DFT results

- reactant complex of the gas-phase abstraction Ir(EtCp)(CO)2 + Cl → Ir(cyclo[C(CHCH3)CHCHCHCH])(CO)2 + HCl, doublet: ωB97X-D3(BJ) C-H distance (bond that the reaction breaks) 1.10 Å, C-H Mayer bond order (bond that the reaction breaks) 0.92, Cl-H distance (bond that the reaction forms) 2.75 Å, Cl-H Mayer bond order (bond that the reaction forms) 0.02
- abstraction by Cl in the gas phase, Al(CH3CH(CH3)O)(CH3)2 + Cl → Al(CH3C(CH3)O)(CH3)2 + HCl: ωB97X-D3(BJ) C-H distance (reacting bond in the first reactant) 1.11 Å, C-H Mayer bond order (reacting bond in the first reactant) 0.92, Hirshfeld charge on the Al in the first reactant 0.61 e, Hirshfeld charge on the C at the reaction site in the first reactant 0.03 e
- F + Ta(CH3O)5 → HF + Ta(CH3O)4(HCHO) (abstraction, gas phase): ωB97X-D3(BJ) C-H distance (reacting bond in the first reactant) 1.10 Å, C-H Mayer bond order (reacting bond in the first reactant) 0.96, Hirshfeld charge on the Ta in the first reactant 0.87 e, Hirshfeld charge on the C at the reaction site in the first reactant -0.03 e
- reactant complex of the gas-phase abstraction Ni(tmeda)Cl2 + NH2 → Ni(CH3N(CH2)CH2CH2N(CH3)CH3)Cl2 + NH3, doublet; tmeda: tetramethylethylenediamine: ωB97X-D3(BJ) (remark: spin-contaminated) C-H distance (bond that the reaction breaks) 1.10 Å, C-H Mayer bond order (bond that the reaction breaks) 0.95, N-H distance (bond that the reaction forms) 2.58 Å, N-H Mayer bond order (bond that the reaction forms) 0.00
- transition state for the gas-phase abstraction reaction Al(CH3)3 + NH2 → Al(CH2)(CH3)2 + NH3, doublet path: ωB97X-D3(BJ) C-H distance (breaking bond) 1.35 Å, C-H Mayer bond order (breaking bond) 0.52, N-H distance (forming bond) 1.40 Å, N-H Mayer bond order (forming bond) 0.35
- gas-phase abstraction Sc(Me-amd)3 + H → Sc(CH3NC(CH3)NCH2)(Me-amd)2 + H2, Me-amd: N,N'-dimethylacetamidinate: ωB97X-D3(BJ) C-H distance (reacting bond in the first reactant) 1.11 Å, C-H Mayer bond order (reacting bond in the first reactant) 0.95, Hirshfeld charge on the Sc in the first reactant 0.50 e, Hirshfeld charge on the C at the reaction site in the first reactant -0.06 e